Calculated properties

crystal, symmetry, system, functional, remark, result, experiment
trigonal Pt1 S4 Zr1, "P-3m1, no. 164", -, r²SCAN+rVV10, -, atomic volume 20.7 Å3/atom, -
orthorhombic Co1 Fe1 Pr2 Si6(010) slab, "Amm2, no. 38", ISPIN = 1, r²SCAN, -, γ_surf 1.34 J m-2, -
triclinic Ca2 Cl1 F13 P2, "P-1, no. 2", -, HSE, -, net magnetic moment μ 0.00 μB/atom, -
Si:Ga ([Ga] = 10^20.3 cm⁻³) grown at 1200 °C, -, -, "HSE (25% exact exchange in Si, 33% in Ge)", -, acceptor binding energy 0.0513 eV, -
cubic Si1 U3, "Pm-3m, no. 221", -, GGA-PBE, -, D_calc 15.95 g cm⁻³; decomposition energy ΔEd (compound minus competing phases) 23 meV/atom; atomization energy per atom 6.07 eV atom⁻¹; Fermi-level density of states 2.06 per eV per atom, "Si1 U3 (body-centered tetragonal, I4/mcm): density = 15.58 g/cm³ (X-ray diffraction)"
trigonal Cu1 Ga1, "P-3m1, no. 164", -, r²SCAN, -, calculated band gap 0.00 eV, -
tetragonal Er1 O1 S2 Sc1, "P4/nmm, no. 129", -, r²SCAN, -, D_calc 5.28 g cm⁻³, -
Hf2TiSi5As, Pmmn, (001) surface, r²SCAN, "on (001), nearest to As", r2SCAN H2(g) dissociative chemisorption barrier 0.95 eV; r2SCAN transition-state energy for H2 dissociation 0.95 eV; dissociative chemisorption energy of H2 with fragments on neighbouring sites at the r²SCAN level -0.37 eV, -